First-principles data

compound	method	remark	result
thulium nitride (100) (Fm-3m)/GeAsSe (001) (Pnna) interface	r²SCAN+rVV10 with HSE06 band edges	4f levels left out	barrier height for holes going from TmN to GeAsSe 1.34 eV; barrier height for electrons going from GeAsSe to TmN -0.000746 eV
magnesium ditelluride (100) (Pa-3)/KHgF3 (100) (Pm-3m) interface	r²SCAN+rVV10 with HSE06 band edges	-	barrier height for holes going from MgTe2 to KHgF3 1.90 eV; barrier height for electrons going from KHgF3 to MgTe2 1.47 eV
Ag2BaS2 (0001) (P-3m1)/yttrium tantalate (010) (P2/c) interface	r²SCAN+rVV10 with HSE06 band edges	-	barrier height for holes going from Ag2BaS2 to YTaO4 3.45 eV; barrier height for electrons going from YTaO4 to Ag2BaS2 -0.199 eV
molybdenum diselenide (0001) (P63/mmc)/AlGaAs2 (112) (P-4m2) [zincblende (110)] interface	r²SCAN+rVV10 with HSE06 band edges	-	barrier height for holes going from MoSe2 to AlGaAs2 0.192 eV; barrier height for electrons going from AlGaAs2 to MoSe2 -0.157 eV
palladium diselenide (001) (Pbca)/SrMg2Bi2 (0001) (P-3m1) interface	r²SCAN+rVV10 with HSE06 band edges	-	barrier height for holes going from PdSe2 to SrMg2Bi2 -0.943 eV
Fm-3m SrO(100) on P-3m1 Hf2N2S(0001), fit 2	r²SCAN+rVV10 with HSE06 band edges	-	barrier height for holes going from SrO to Hf2N2S -2.18 eV; barrier height for electrons going from Hf2N2S to SrO 0.841 eV
tungsten diselenide (0001) (P63/mmc)/InGaSb2 (100) (P-4m2) [zincblende (110)] interface	r²SCAN+rVV10 with HSE06 band edges	-	barrier height for holes going from WSe2 to InGaSb2 -0.666 eV; barrier height for electrons going from InGaSb2 to WSe2 0.637 eV
barium carbonate (001) (Pnma)/molybdenum ditelluride (0001) (P63/mmc) interface	r²SCAN+rVV10 with HSE06 band edges	-	barrier height for holes going from BaCO3 to MoTe2 -0.699 eV; barrier height for electrons going from MoTe2 to BaCO3 4.36 eV